Simulation summary

## pair of neutral P and Cu atoms in vacuum, lowest state found, E(AB) − E(A) − E(B)
scalar-relativistic r2SCAN results
remark: not checked against measurements
interaction energy (0.5 Å apart): 838.0 eV
interaction energy (0.6 Å apart): 485.2 eV
interaction energy (0.7 Å apart): 274.9 eV
interaction energy (0.8 Å apart): 155.8 eV
interaction energy (0.9 Å apart): 91.45 eV
interaction energy (1 Å apart): 55.68 eV